Simulation summary

1. single Mo atom adsorbed on Rh(111) at a biaxial strain of −1.5%: DFT (PBEsol) shortest distance to an Rh atom at the most stable adsorption site 2.28 Å, perpendicular height over the clean surface's highest atom, in the most favorable site 1.71 Å, Bader partial charge at the energetically preferred site 0.71 e, adatom local spin magnetic moment, magnitude, by Hirshfeld analysis at the energetically most favourable site 0.00 μB, ΔE(hcp − fcc) -0.164 eV